Simulation summary

crystal & space group & system & theory & result \\
\hline
hexagonal WMo3N4 & P-6m2 & Vac_Mo× (site 1 of 2), simulation box of 32 atoms & RPBE & density of states N(E) averaged over approximately E_F ± 0.4 eV 0.397 states/eV per atom \\
HfZrO4 & Pc & (010) surface, 15.1 Å film & PBEsol & E_vac − E_CBM 3.61 eV \\